DFT results

| Crystal | Space group | Theory | ε1 at 633 nm | Imaginary part of the relative permittivity at 633 nm |
|---|---|---|---|---|
| orthorhombic Ta5Nb6Rh | Cmmm, no. 65 | DFT-r2SCAN | -8.8 | 25 |